Simulation summary

- amorphous InGaZnO4, O atom (neighbours Zn at 1.84 Å (which has 3 O), Zn at 1.97 Å (5 O), In at 2.08 Å (5 O); 2.98 Å from the defect) at an O vacancy holding one H (charge +1; as H on metal; the missing O was bonded to 2 In, 1 Ga and 1 Zn; nearest metals Ga at 1.7 Å, In at 2.4 Å, Zn at 2.6 Å, In at 2.8 Å and Zn at 3.2 Å): HSE06 on r2SCAN geometries (remark: such values missed their lab check; a learned potential made the glass; the sign means little, as η is near 1) ¹⁷O C_Q 4.17 MHz, quadrupole asymmetry parameter η 0.92